Computed values

At the RPBE level, P on a Ru site at the Σ9 (221)[1-10] symmetric tilt grain boundary of CsCl-structured RuAl (one solute atom per 0.80 nm²) (remark: not checked against measurements) shows a min E_seg vs. substitutional solute in bulk RuAl (E_seg < 0: segregation favored) of -1.73 eV.